Computed values

Task: estimate the HISS result for hexagonal MgAl5 (P-62m).
Answer: calculated energy band gap 0.00 eV

Q: What does HSE06 hybrid DFT give for triclinic SnPbGeCSi8 (P1)?
A: The V/N is 20.5 Å3/atom.